First-principles data

With r2SCAN on r2SCAN+rVV10 geometries, we obtain for a surface Ta atom (bonded to 5 N, and to C of the adsorbate; 0.6 Å below the adsorbate-free surface's top heavy atom) beside intact adsorbed pyridine on distorted cubic TaN(100) without adsorbates (surface coverage 0.65 nm⁻²) (remark: the thin slab distorts; the surface is metastable, as it has a lower form) a Bader atomic charge q(Ta) in the electronic ground state of 1.99 e and a final-state partial charge on Ta from Bader analysis, including the charge of the core hole of 1.46 e.